Computed values

Task: estimate the RPBE result for a (110) slab of D03 Fe3Co (slab: large).
Answer: ΔE_H (RPBE) -0.56 eV, ΔE_N (RPBE) -0.72 eV and hydrogen adsorption energy minus nitrogen adsorption energy calculated with the RPBE functional 0.16 eV